| formula | space group | method | result |
|---|---|---|---|
| CaAu6Sn | P-1 | r2SCAN meta-GGA | states at the Fermi level 0.33 per eV per atom |
| rhombohedral GaPtSr2 | #160 | r²SCAN+rVV10 | permittivity at 633 nm (ε1) -6.6; permittivity at 633 nm (ε2) 7.5 |
| Ca5Au3 | I4/mcm | r2SCAN meta-GGA | states at the Fermi level 0.56 per eV per atom |
| monoclinic CdCa4O5 | #12 | r2SCAN meta-GGA | distance to the next valence band 0.00 eV |
| triclinic Nb3Se5 | #1 | r2SCAN meta-GGA | mean Bader basin volume (Nb) 14.4 Å³; mean Bader basin volume (Se) 24.9 Å³ |
| orthorhombic Cu5P | #65 | r2SCAN meta-GGA | bulk modulus 155 GPa |
| CsK2CdH5 | I4/mcm | r2SCAN meta-GGA | field gradient Vzz (Cs) -5.06 ×10²¹ V/m²; field gradient's asymmetry (Cs) 0.00; quadrupole coupling size (Cs) 0.420 MHz; highest NQR line (Cs) 0.090 MHz; field gradient Vzz (K) -1.41 ×10²¹ V/m²; field gradient's asymmetry (K) 0.44 |
| trigonal CrMgCsCl6 | #149 | HSE06 hybrid DFT | calculated band gap 4.18 eV |